Simulation summary

* TiSi2O6 glass, reaction Si-O + NH3 → Si-NH2 + H-O of one molecule with one Si-O bond, one typical bond, r = 1.61 Å, θ(Si–O–Si) = 134°, nearest neighbors of attacked Si: 4 O, of leaving O: 2 Si: rev-vdW-DF2 on r²SCAN+rVV10 geometries (remark: barely checked against measurements; a learned potential made the glass; other bonds change too; probably about 0.2 eV too low, to judge by coupled cluster on molecules; the search is unsure in glasses with a metal; the attacked bond doesn't fully break; counted from a lower form of the glass) TS energy (relative to the isolated molecule and bare glass) 1.77 eV